According to r²SCAN, RbIF4 in C2/c has a formation energy from the elements of -2.0 eV per atom.
At the r²SCAN+rVV10 level, C6H8CuN10O2 in P2_1/c shows a theoretical direct band gap of 1.59 eV.